First-principles data

We ran r²SCAN on MoRuGe [Pnma] and found that its density is 10.07 g/cm³, its energy above competing phases is 120 meV/atom, its cohesive energy is 5.34 eV/atom and its states at Fermi level is 0.60 per eV per atom.